Computed values

Mn3Fe2Ni5 (P4/mmm) was studied in MEAM (force field), where its mean atomic volume equals 12 Å³/atom.
Within PBE, the barium titanium niobium oxide Ba2TiNbO6 (P4/mmm, tetragonal) (on the lattice of Sr2TiNbO6) is found to have a N(E) within ~0.2 eV of EF of 0.199 states/eV per atom.